DFT results

- interstitial H near the interface of Al2O3 on As-terminated In0.5Ga0.5As(001), 1.3 Å into the In0.5Ga0.5As from interface 2, the lower As-terminated (001) face of In0.5Ga0.5As against Al2O3, bonded to 1 As at charge +1, bonded to 1 As at charge -1: TASK (remark: one site in one model; shallow levels aren't counted) stable charge with the Fermi level at the VBM of In0.5Ga0.5As 1 e, stable charge with the Fermi level at the CBM of In0.5Ga0.5As -1 e